Simulation summary

Ta9W in Cmmm by DFT-r2SCAN → E_form -0.01 eV per atom
CoAsO4 in Cmmm by DFT-r2SCAN → G 146 GPa, Young's modulus 369 GPa
RhB in F-43m by r2SCAN+rVV10 → G 41.6 GPa, Young's modulus 117 GPa
alpha-CsSb, temperature: 300 by Boltzmann equation in the hybrid HSE06 → average lattice thermal conductivity at 300 K from the Boltzmann transport equation (HSE06) 0.24 W/m-K, κL along the lowest-κ direction at 300 K (HSE06, BTE) 0.18 W/m-K, κL,max/κL,min at 300 K (HSE06, BTE) 2.07, mode-averaged relative phonon linewidth ⟨Γ/ω⟩ (HSE06 + BTE, 300 K) 4.80 %, coherence (tunnelling) conductivity normalised to total κL at 300 K (HSE06 + BTE) 28.00 %
tetragonal PbTiO3 in P4mm by DD-r2SCANH with spin-orbit coupling → DD-r²SCANH Eg(min. direct) − Eg(fundamental) 0.78 eV
Zr4TiSnO12 in P21 by DFT-r2SCAN → mean refractive index change per unit pressure 1.06 10⁻³ per GPa, maximum stress-optic coefficient 10.07 per TPa, highest AO figure of merit for longitudinal acoustic waves 1.42 10⁻¹⁵ s³/kg, maximum n⁷p²/(ρv) for Brillouin scattering 120.5 10⁻⁹ m² s/kg
HgCd3Se4 in P-43m, temperature: 300, mass of: Hg, mass: 65.4 by Boltzmann equation in r2SCAN+rVV10, with Hg's mass set to 65.4 → relative coherence contribution to the lattice thermal conductivity at 300 K (BTE, r2SCAN, one element's mass changed) 8.16 %, relative weight of four-phonon processes in the scattering of heat-conducting phonons at 300 K after changing the mass of one atomic species (r2SCAN Boltzmann transport) 45.4 %, κ-weighted median phonon MFP at 300 K with mass substitution on one element (Boltzmann transport, r2SCAN meta-GGA) 20.5 nm, a-axis lattice thermal conductivity κ_lat at 300 K with mass substitution on one element (r2SCAN, phonon BTE) 1.91 W/m-K, r2SCAN lattice thermal conductivity κ_lat in the b direction at 300 K from the Boltzmann transport equation with one element's mass altered 1.91 W/m-K, lattice thermal conductivity along the c axis at 300 K (BTE, r2SCAN, one element's mass modified) 1.91 W/m-K
BaGa2Si2As2 in R-3m by r2SCAN+rVV10 → D_calc 4.80 g cm⁻³, decomposition energy (negative if stable) 67 meV/atom, energy of cohesion 3.95 eV per atom
Y6Bi5Te7 in Pccm by r2SCAN+rVV10 → G 33 GPa, Young's modulus 84 GPa
Pt2ThSe4 in P42/mmc by DFT-r2SCAN → G 20 GPa, Young's modulus 54 GPa
ThTiO4 in I41/a by r2SCAN with the gap of HSE06, with independent particles → highest principal refractive index n_max (λ → ∞) 2.12, WDD single-effective-oscillator energy Eo 9.1 eV
PbAs2Te4 in C2/m by r2SCAN+rVV10 → bulk modulus 25 GPa
CaAs2O6 in P-31m, temperature: 300 by Boltzmann equation in r2SCAN → orientation-averaged phonon thermal conductivity at 300 K from r²SCAN Boltzmann transport calculations 17.04 W/m-K, lowest directional κL at 300 K (r2SCAN, phonon BTE) 7.78 W/m-K, lattice thermal conductivity anisotropy ratio κ_max/κ_min at 300 K (BTE, r2SCAN) 2.78, ⟨Γ/ω⟩ (phonon BTE, r2SCAN, 300 K) 0.85 %, wave-like tunneling fraction of the lattice thermal conductivity at 300 K from the Boltzmann transport equation with r2SCAN 1.92 %
PtZn4 in Cmcm by DFT-r2SCAN → magnetic moment 0.00 μ_B/atom
Cs2HgBr3Cl in Pnma by r2SCAN+rVV10 → D_calc 4.59 g cm⁻³, decomposition energy (negative if stable) 23 meV/atom, energy of cohesion 2.65 eV per atom
KAcS2 in R-3m by r2SCAN+rVV10 → D_calc 4.47 g cm⁻³, decomposition energy (negative if stable) -77 meV/atom, energy of cohesion 4.92 eV per atom